Simulation summary

Crystal	Space group	Case	Method	Density of states within about 0.4 eV of the Fermi energy [states/eV per atom]
C2SiTaTi2	P-6m2	point defect W_Ti (6-fold site), 25% W doping	vdW-DF-cx	0.389
Ge8MoTiW2	Pm	-	PW91	0.342